Computed values

According to r²SCAN, Ta2N in P-3m1 has a solar absorptance of a flat surface of 34 % and a visible light transmittance of a 20 nm thick film of 13 %.
At the PBEsol level, ZnSn(BO3)2 in R-3 shows a thermal pressure coefficient at 300 K (PBEsol) of 3.13 MPa/K and a magnitude of the PBEsol mean coefficient of linear thermal expansion α_L at 300 K of 7.0 ppm/K.